Calculated properties

compound, space group, method, remark, result
In3PAsSb, P3m1, PBEsol, doubtful, "elastic constant C44 21.75 GPa; isotropic Poisson ratio (VRH) 0.319; hardness (Vickers, empirical estimate) 3.275 GPa; longitudinal wave velocity of the polycrystalline aggregate 3.884 km/s; aggregate shear-wave velocity VS 2.004 km/s; ΘD (elastic) 216.6 K"
Ti₃CN₂, "P3̄m1, No. 164", SevenNet-0 (machine-learned potential), -, elastic constant C44 186.9 GPa
CaFeCoAs₂, "I4̄m2, No. 119", MACE-MPA-0 (machine-learned potential), doubtful: it relaxed to a cell whose proportions differ from the given one's by over 8%, elastic constant C44 42.01 GPa; isotropic Poisson ratio (VRH) 0.258; longitudinal wave velocity of the polycrystalline aggregate 4.739 km/s; aggregate shear-wave velocity VS 2.706 km/s; ΘD (elastic) 353.5 K
Fe₁₂SnPbBi₂, "P6̄m2, No. 187", PET-OMat-S (machine-learned potential), -, elastic constant C44 51.05 GPa; highest Γ-point phonon frequency of the simulation cell 249.5 cm^-1; enthalpy of mixing ΔH_mix from the P6̄m2 end members Fe₆SnBi and Fe₆PbBi 2.578 meV per atom; isotropic Poisson ratio (VRH) 0.280; longitudinal wave velocity of the polycrystalline aggregate 3.768 km/s; aggregate shear-wave velocity VS 2.083 km/s
CdZn₅S₅O, "P3m1, No. 156", LDA, -, elastic constant C44 24.89 GPa; isotropic Poisson ratio (VRH) 0.386; longitudinal wave velocity of the polycrystalline aggregate 4.930 km/s; aggregate shear-wave velocity VS 2.125 km/s; ΘD (elastic) 272.3 K
LiAg₂, "P3̄m1, No. 164", PET-OMat-S (machine-learned potential), -, elastic constant C44 16.10 GPa
InGaAlAs₃, "P3m1, No. 156", GFN1-xTB (tight binding), -, "elastic constant C44 12.52 GPa; isotropic Poisson ratio (VRH) 0.368; hardness (Vickers, empirical estimate) 2.649 GPa"
TiTa₂NbC₄, "R3m, No. 160", PET-OMAD-S (machine-learned potential), -, elastic constant C44 193.5 GPa
ordered InP₀.₈Sb₀.₂, "I4̄m2, No. 119", PBEsol, -, elastic constant C44 36.09 GPa
ordered GeTe₀.₂₅Se₀.₇₅, "R3m, No. 160", r2SCAN, -, elastic constant C44 28.60 GPa; isotropic Poisson ratio (VRH) 0.245; longitudinal wave velocity of the polycrystalline aggregate 3.336 km/s; aggregate shear-wave velocity VS 1.940 km/s; ΘD (elastic) 218.9 K
ordered ZnS₀.₈Te₀.₂, "I4̄m2, No. 119", Stillinger-Weber (force field), -, elastic constant C44 23.87 GPa; isotropic Poisson ratio (VRH) 0.363; longitudinal wave velocity of the polycrystalline aggregate 5.263 km/s; aggregate shear-wave velocity VS 2.443 km/s; ΘD (elastic) 293.8 K
VTaC₂, "P4/mmm, No. 123", SevenNet-l3i5 (machine-learned potential), -, elastic constant C44 105.3 GPa; isotropic Poisson ratio (VRH) 0.294; longitudinal wave velocity of the polycrystalline aggregate 7.140 km/s; aggregate shear-wave velocity VS 3.857 km/s; ΘD (elastic) 587.4 K
ordered CdTe₀.₂₅Se₀.₅S₀.₂₅, "P4̄2m, No. 111", PET-OMAD-S (machine-learned potential), -, elastic constant C44 21.42 GPa; highest Γ-point phonon frequency of the simulation cell 248.7 cm^-1; isotropic Poisson ratio (VRH) 0.365; longitudinal wave velocity of the polycrystalline aggregate 3.543 km/s; aggregate shear-wave velocity VS 1.633 km/s; ΘD (elastic) 178.9 K
Si₃GeSn₂, "P3m1, No. 156", PET-OMAD-S (machine-learned potential), -, "elastic constant C44 29.34 GPa; isotropic Poisson ratio (VRH) 0.297; hardness (Vickers, empirical estimate) 4.264 GPa; longitudinal wave velocity of the polycrystalline aggregate 4.696 km/s; aggregate shear-wave velocity VS 2.523 km/s; ΘD (elastic) 288.4 K"
ordered W₀.₇₅Mo₀.₂₅B₂, "P3m1, No. 156", PET-OMat-S (machine-learned potential), -, elastic constant C44 212.2 GPa; isotropic Poisson ratio (VRH) 0.226
Ga2TeSe, P63mc, PET-MAD-S 1.6+D3(BJ) (machine-learned potential), -, elastic constant C44 9.69 GPa; isotropic Poisson ratio (VRH) 0.239
SnBiSbTe4, R3m, LDA, -, elastic constant C44 37.45 GPa
Ti₂NbN₃, "P3̄m1, No. 164", MACE-MPA-0 (machine-learned potential), -, elastic constant C44 197.1 GPa; isotropic Poisson ratio (VRH) 0.274; longitudinal wave velocity of the polycrystalline aggregate 8.496 km/s; aggregate shear-wave velocity VS 4.739 km/s; ΘD (elastic) 730.1 K
ordered Ga₀.₆Al₀.₄As₀.₄Sb₀.₆, "R3m, No. 160", PET-MAD-S 1.6 (machine-learned potential), -, elastic constant C44 31.28 GPa
SrLaBi, "I4/mmm, No. 139", PET-MAD-S 1.6 (machine-learned potential), -, elastic constant C44 24.14 GPa; isotropic Poisson ratio (VRH) 0.240; longitudinal wave velocity of the polycrystalline aggregate 3.081 km/s; aggregate shear-wave velocity VS 1.803 km/s; ΘD (elastic) 179.8 K
TiTa₂AlC₂, "P3m1, No. 156", PET-MAD-S 1.6 (machine-learned potential), -, elastic constant C44 144.3 GPa; isotropic Poisson ratio (VRH) 0.198
In₂CS, "P3m1, No. 156", PBEsol, doubtful, elastic constant C44 19.99 GPa; isotropic Poisson ratio (VRH) 0.320; longitudinal wave velocity of the polycrystalline aggregate 4.576 km/s; aggregate shear-wave velocity VS 2.354 km/s; ΘD (elastic) 286.9 K
ordered In₀.₂Ga₀.₈P₀.₄As₀.₆, "R3m, No. 160", GFN1-xTB (tight binding), -, "elastic constant C44 23.32 GPa; isotropic Poisson ratio (VRH) 0.300; hardness (Vickers, empirical estimate) 4.361 GPa"
MgZnO2, P-4m2, WC, -, elastic constant C44 65.38 GPa; isotropic Poisson ratio (VRH) 0.373; longitudinal wave velocity of the polycrystalline aggregate 6.545 km/s; aggregate shear-wave velocity VS 2.949 km/s; ΘD (elastic) 432.6 K